Task: estimate the r2SCAN result for cubic double perovskite lead scandium niobate.
Answer: density ρ 7.982 g/cm³, avg. NN distance r$_{NN}$ 2.173 angstrom, lattice parameter along the a axis 8.141 angstrom and ⟨d⟩ from the Sc site to its 6 NNs 2.087 angstrom

Q: What does HSE06 give for GeMn2F6 (P-31m)?
A: The density ρ is 3.910 g/cm³, the avg. NN distance r$_{NN}$ is 2.146 angstrom, the lattice parameter along the a axis is 5.535 angstrom, the cell length c is 4.745 angstrom and the ⟨d⟩ from the Ge site to its 6 NNs is 2.278 angstrom.

Q: What does PBEsol give for tetragonal Mn$_2$NiIn$_3$ (P4/mmm)?
A: The density ρ is 8.855 g/cm³, the avg. NN distance r$_{NN}$ is 2.746 angstrom, the lattice parameter along the a axis is 3.001 angstrom, the cell length c is 10.68 angstrom and the ⟨d⟩ from the In site to its 12 NNs is 2.848 angstrom.

Task: estimate the r2SCAN result for monoclinic InAl$_2$NSb$_2$ (Cm).
Answer: density ρ 5.144 g/cm³, avg. NN distance r$_{NN}$ 2.292 angstrom, lattice parameter along the a axis 13.86 angstrom, b 3.160 angstrom, cell length c 6.567 angstrom and β angle of the conventional unit cell 106.9 °

Task: estimate the r2SCAN result for Mg2Sc6O (Fm-3m) (-2.4% biaxial strain in the (001) plane).
Answer: density ρ 3.031 g/cm³, avg. NN distance r$_{NN}$ 2.420 angstrom, shortest bond length from Mg to its first coordination sphere 3.140 angstrom, d$_{max}$ from Mg to its first coordination shell 3.214 angstrom and out-of-plane strain ε$_⊥$ for the (001) orientation 2.190 %

Task: estimate the PBEsol result for tetragonal Mn$_2$FeIr$_2$CoGa$_2$ (P$\bar{4}$m2).
Answer: density ρ 12.47 g/cm³, avg. NN distance r$_{NN}$ 2.526 angstrom, lattice parameter along the a axis 4.136 angstrom, cell length c 5.828 angstrom and ⟨d⟩ from the Mn site to its 8 NNs 2.530 angstrom

Q: What does r2SCAN give for trigonal Co$_3$Zn$_2$Si (P$\bar{3}$m1)?
A: The density ρ is 8.475 g/cm³, the avg. NN distance r$_{NN}$ is 2.396 angstrom, the lattice parameter along the a axis is 3.947 angstrom, the cell length c is 4.873 angstrom and the ⟨d⟩ from the Si site to its 8 NNs is 2.404 angstrom.

Q: What does r2SCAN+D3(BJ) give for rhombohedral ordered Ta$_{0.5}$Nb$_{0.5}$O$_2$ (R3m)?
A: The density ρ is 7.604 g/cm³, the avg. NN distance r$_{NN}$ is 2.067 angstrom, the lattice parameter along the a axis is 2.997 angstrom, the cell length c is 28.46 angstrom and the ⟨d⟩ from the O site to its 3 NNs is 2.067 angstrom.

Q: What does PBEsol give for AlYMg2 (Fm-3m)?
A: The density ρ is 3.171 g/cm³, the avg. NN distance r$_{NN}$ is 3.036 angstrom, the lattice parameter along the a axis is 7.011 angstrom and the ⟨d⟩ from the Mg site to its 8 NNs is 3.036 angstrom.

Task: estimate the r2SCAN result for cubic Ti$_6$ZnGa (Pm$\bar{3}$) ((001)-plane biaxial strain: +3%).
Answer: density ρ 5.224 g/cm³, avg. NN distance r$_{NN}$ 2.615 angstrom, shortest bond length from Zn to its first coordination sphere 2.804 angstrom, d$_{max}$ from Zn to its first coordination shell 2.901 angstrom and out-of-plane strain ε$_⊥$ for the (001) orientation -1.520 %

Task: estimate the r2SCAN result for TiNb4 (I4/m).
Answer: density ρ 7.827 g/cm³, avg. NN distance r$_{NN}$ 2.810 angstrom, lattice parameter along the a axis 7.344 angstrom, cell length c 3.300 angstrom and ⟨d⟩ from the Ti site to its 8 NNs 2.889 angstrom

Q: What does r2SCAN give for BaPdP2 (Cmcm)?
A: The density ρ is 5.970 g/cm³, the avg. NN distance r$_{NN}$ is 2.643 angstrom, the lattice parameter along the a axis is 4.651 angstrom, the b is 16.82 angstrom, the cell length c is 4.349 angstrom and the mean radius of the first coordination shell around the phosphorus site is 2.491 angstrom.

Task: estimate the r2SCAN result for HfZrGeO6 (I4mm).
Answer: density ρ 7.855 g/cm³, avg. NN distance r$_{NN}$ 2.142 angstrom, lattice parameter along the a axis 3.520 angstrom, cell length c 14.96 angstrom and ⟨d⟩ from the Ge site to its 8 NNs 2.122 angstrom

Task: estimate the r2SCAN result for monoclinic Ca$_2$Au$_2$Cu$_3$ (C2/m).
Answer: density ρ 8.362 g/cm³, avg. NN distance r$_{NN}$ 2.671 angstrom, lattice parameter along the a axis 10.04 angstrom, b 4.397 angstrom, cell length c 6.430 angstrom and β angle of the conventional unit cell 111.6 °

Q: What does PBEsol give for Cd2LaRh (Cmcm)?
A: The density ρ is 8.860 g/cm³, the lattice parameter along the a axis is 4.127 angstrom, the b is 9.739 angstrom and the ⟨d⟩ from the Cd site to its 12 NNs is 3.166 angstrom.

Q: What does HSE06 give for rhombohedral ScBN$_2$ (R3m)?
A: The density ρ is 3.490 g/cm³, the avg. NN distance r$_{NN}$ is 1.700 angstrom, the lattice parameter along the a axis is 3.006 angstrom, the cell length c is 15.29 angstrom and the ⟨d⟩ from the Sc site to its 4 NNs is 2.013 angstrom.

Q: What does r2SCAN give for orthorhombic HfGe$_2$SiO$_8$ (Immm)?
A: The density ρ is 6.787 g/cm³, the avg. NN distance r$_{NN}$ is 1.848 angstrom, the lattice parameter along the a axis is 5.859 angstrom, the b is 6.222 angstrom, the cell length c is 6.441 angstrom and the ⟨d⟩ from the Ge site to its 6 NNs is 1.909 angstrom.

Task: estimate the rVV10 result for orthorhombic TaVW$_6$S$_{12}$Se$_4$ (Imm2).
Answer: density ρ 7.264 g/cm³, avg. NN distance r$_{NN}$ 2.469 angstrom, lattice parameter along the a axis 3.264 angstrom, b 50.47 angstrom, cell length c 5.650 angstrom and ⟨d⟩ from the V site to its 6 NNs 2.517 angstrom

Task: estimate the r2SCAN result for rhombohedral CuBa2B2O6 (R-3m, no. 166).
Answer: density ρ 5.544 g/cm³, avg. NN distance r$_{NN}$ 1.701 angstrom, lattice parameter along the a axis 5.357 angstrom, cell length c 16.48 angstrom and ⟨d⟩ from the Cu site to its 6 NNs 2.131 angstrom

Task: estimate the r2SCAN result for cubic Ta$_6$InSn (Pm$\bar{3}$).
Answer: density ρ 14.69 g/cm³, avg. NN distance r$_{NN}$ 2.726 angstrom, lattice parameter along the a axis 5.303 angstrom and ⟨d⟩ from the Ta site to its 14 NNs 3.081 angstrom

Task: estimate the r2SCAN result for RbCsO6 (Cmmm).
Answer: density ρ 3.313 g/cm³, avg. NN distance r$_{NN}$ 1.721 angstrom, lattice parameter along the a axis 5.833 angstrom, b 8.297 angstrom, cell length c 6.511 angstrom and ⟨d⟩ from the Cs site to its 14 NNs 3.188 angstrom

Task: estimate the r2SCAN result for trigonal Cd$_6$Se$_5$Te (P$\bar{3}$m1).
Answer: density ρ 6.942 g/cm³, avg. NN distance r$_{NN}$ 2.857 angstrom, lattice parameter along the a axis 4.060 angstrom, cell length c 20.06 angstrom and ⟨d⟩ from the Cd site to its 6 NNs 2.880 angstrom

Task: estimate the r2SCAN result for cubic YNiSb (F$\bar{4}$3m) ((001)-plane biaxial strain: +0.8%).
Answer: density ρ 6.961 g/cm³, avg. NN distance r$_{NN}$ 2.753 angstrom, shortest bond length from Ni to its first coordination sphere 2.753 angstrom, d$_{max}$ from Ni to its first coordination shell 2.753 angstrom and out-of-plane strain ε$_⊥$ for the (001) orientation -0.348 %

Q: What does HSE06 give for rhombohedral Na$_5$CuAs$_2$ (R$\bar{3}$m)?
A: The density ρ is 2.990 g/cm³, the avg. NN distance r$_{NN}$ is 2.766 angstrom, the lattice parameter along the a axis is 5.037 angstrom, the cell length c is 24.90 angstrom and the mean radius of the first coordination shell around the sodium site is 3.378 angstrom.

Task: estimate the r2SCAN result for tetragonal FeRhCo$_2$ (P4/mmm).
Answer: density ρ 9.428 g/cm³, avg. NN distance r$_{NN}$ 2.568 angstrom, lattice parameter along the a axis 3.632 angstrom, cell length c 3.693 angstrom and ⟨d⟩ from the Co site to its 12 NNs 2.583 angstrom

Task: estimate the r2SCAN result for CaTiS3 (Pm-3m).
Answer: density ρ 2.890 g/cm³, avg. NN distance r$_{NN}$ 2.561 angstrom, lattice parameter along the a axis 4.730 angstrom and ⟨d⟩ from the S site to its 2 NNs 2.365 angstrom

Task: estimate the r2SCAN+D3(BJ) result for triclinic C$_{18}$H$_{10}$Cl$_2$O$_2$Te$_2$ (P$\bar{1}$).
Answer: density ρ 2.371 g/cm³, avg. NN distance r$_{NN}$ 1.287 angstrom, lattice parameter along the a axis 4.048 angstrom, b 8.998 angstrom, cell length c 11.38 angstrom and ⟨d⟩ from the Te site to its 2 NNs 2.093 angstrom

Q: What does r2SCAN give for NiIrSn8 (C222)?
A: The density ρ is 8.696 g/cm³, the avg. NN distance r$_{NN}$ is 2.720 angstrom, the lattice parameter along the a axis is 6.333 angstrom, the b is 11.53 angstrom, the cell length c is 6.281 angstrom and the ⟨d⟩ from the Ir site to its 8 NNs is 2.762 angstrom.

Q: What does r2SCAN give for trigonal Ga$_3$Al$_5$N$_7$Sb (P3m1)?
A: The density ρ is 4.576 g/cm³, the avg. NN distance r$_{NN}$ is 1.951 angstrom, the lattice parameter along the a axis is 3.131 angstrom, the cell length c is 24.10 angstrom and the ⟨d⟩ from the Sb site to its 4 NNs is 3.024 angstrom.

Task: estimate the r2SCAN result for rhombohedral HfV$_3$O$_6$ (R$\bar{3}$).
Answer: density ρ 5.984 g/cm³, avg. NN distance r$_{NN}$ 1.911 angstrom, lattice parameter along the a axis 7.754 angstrom, cell length c 13.66 angstrom and ⟨d⟩ from the V site to its 5 NNs 2.001 angstrom

Q: What does PBEsol give for C1b NiMnSb ((001)-plane biaxial strain: +0.75%)?
A: The density ρ is 7.873 g/cm³, the avg. NN distance r$_{NN}$ is 2.526 angstrom, the shortest bond length from Ni to its first coordination sphere is 2.526 angstrom, the d$_{max}$ from Ni to its first coordination shell is 2.526 angstrom and the out-of-plane strain ε$_⊥$ for the (001) orientation is -0.736 %.
When unstrained NiMnSb (C1_b half-Heusler, F-43m) is measured, the density is 7530 kg/m³.

Q: What does r2SCAN give for PdCo2AsTe (P21/m)?
A: The density ρ is 8.597 g/cm³, the avg. NN distance r$_{NN}$ is 2.355 angstrom, the lattice parameter along the a axis is 5.936 angstrom, the b is 3.751 angstrom, the cell length c is 7.407 angstrom and the β angle of the conventional unit cell is 91.55 °.